| Crystal | Symmetry | System | Theory | Remark | ε(+1/-1) − E_v [eV] | E_c − ε(+1/-1) [eV] |
|---|---|---|---|---|---|---|
| monoclinic calcium gallium nitride (Ca3Ga2N4) | #15 | Tb substituting for Ca, Wyck. 4e, frac. coords [0, 0.1, 0.25] | r²SCAN with HSE06 band edges | 4f levels left out | 2.85 | 0.33 |